Calculated properties

gaseous AsFBr, name: bromofluoroarsenic by binary-encounter-Bethe (BEB) theory on G0W0 levels//ωB97X-D3(BJ) (remark: not checked against measurements) -> electron-impact total ionization cross section (TICS) at 70 eV 8.85 Å², electron-impact total ionization cross section (TICS) at 100 eV 8.50 Å², electron-impact total ionization cross section (TICS) at 200 eV 6.66 Å², electron-impact total ionization cross section (TICS) at 500 eV 3.89 Å², electron-impact total ionization cross section (TICS) at 1000 eV 2.35 Å²
AlN, B-Zr pair (BAl–ZrAl), charge 0, spin 1/2, about C1 symmetry by PBEsol on HSE06 geometries -> total spin-up minus spin-down population of the Al atoms 0.22 electrons, total spin-up minus spin-down population of the B atoms 0.02 electrons, total spin-up minus spin-down population of the N atoms 0.26 electrons, total spin-up minus spin-down population of the Zr atoms 0.49 electrons
the reaction SiHN(CH2CH(CH3)(O))(CH3)2* → SiN(CH2CH(CH3)(O))(CH3)2* + H* on Ni(111) by harmonic transition-state theory on r²SCAN+rVV10//rev-vdW-DF2 (remark: the same calculation in rev-vdW-DF2 missed its lab check on barriers) -> log10 k$_f$(200 °C) in s⁻¹ 10.9, log10 k$_f$(300 °C) in s⁻¹ 11.3, log10 k$_f$(400 °C) in s⁻¹ 11.6, log10(k$_{rev}$/s⁻¹) at 300 °C, per site at unit coverages 9.0
HfO2/nitrided SiO2 on Si(001), Si atom (bonded to 1 F at 1.59 Å, 1 O at 1.64 Å and 2 Si at 2.34 Å; bonded to the added F; 0.5 Å into the Si from the Si/SiO2 interface at the channel's upper face) at a Si dangling bond (backed by two Si and one O) with added F (charge 0; 0.2 Å into the amorphous SiO2 from the Si/SiO2 interface at the channel's upper face) in a stack by r²SCAN ΔSCF on HSE06 geometries (remark: atoms' shifts narrowly missed their lab check; one small model of the interface; the frozen core made Si's shifts 12% too large in test molecules) -> Si 2p binding energy shift with respect to the same atom without the defect 0.86 eV
Al$_7$BN$_8$ (Cm), K on the Al site (KAl), an ordered alloy, on the 4b site with 4 N neighbours at a mean 1.90 Å by hybrid DFT (HSE06) (remark: this charge state isn't settled) -> nearest-neighbour K–N distance, charge state +4 2.43 Å, off-center displacement of K (charge state +4) 1.84 Å, nearest-neighbour K–N distance, charge state +2 2.24 Å, off-center displacement of K (charge state +2) 0.98 Å, nearest-neighbour K–N distance, charge state -1 2.29 Å, off-center displacement of K (charge state -1) 0.37 Å
VN (P-6m2), Ag migration by the vacancy mechanism, on V's site, paired with a vacancy of V by DFT (r2SCAN) (remark: not checked against measurements; a structure wasn't relaxed in its final electronic state) -> vacancy–solute binding energy, positive for attraction 0.45 eV
amorphous InGaZnO$_4$ (a-InGaZnO$_4$), Zn atom (neighbours O at 1.98, 2.04, 2.11 and 2.14 Å; H at 1.69 Å; nearest metal In at 2.89 Å; 1.69 Å from the defect) at an O vacancy holding one H (charge -1; as H on metal; the missing O was bonded to 3 In and 1 Zn; nearest metals In at 2.1 Å, In at 2.1 Å, In at 2.4 Å, Zn at 2.4 Å and Zn at 3.0 Å) by DFT (r2SCAN) (remark: not checked against measurements; a learned potential made the glass; it may ionize in a larger cell; metals trap two of the electrons, and in HSE06 such forms are almost never as stable as charge +1; without the cell's charged background, about 0.2 eV higher per unit of positive charge; with the core hole its sign may differ) -> initial-state Zn 1s core-level shift (CLS) from the mean Zn binding energy in the defect-free film 0.21 eV, initial-state contribution to the Zn 1s binding energy shift, referenced to the same atom with no defect present 0.20 eV
amorphous In-Ga-Zn-O (In:Ga:Zn = 1:3:6), Zn atom (neighbours O at 1.93, 2.01 and 2.04 Å; H at 1.64 Å; nearest metal Zn at 2.92 Å; 1.64 Å from the defect) at an O vacancy holding two H (charge +2; as one H on metal and a hydroxyl; the missing O was bonded to 4 Zn; nearest metals Zn at 1.8 Å, Zn at 2.1 Å, Zn at 2.7 Å, Zn at 2.9 Å and Ga at 3.5 Å) by DFT (r2SCAN) (remark: not checked against measurements; a learned potential made the glass; without the cell's charged background, about 0.2 eV higher per unit of positive charge; with the core hole its sign may differ) -> initial-state Zn 1s core-level shift (CLS) from the mean Zn binding energy in the defect-free film 0.66 eV, initial-state contribution to the Zn 1s binding energy shift, referenced to the same atom with no defect present 0.83 eV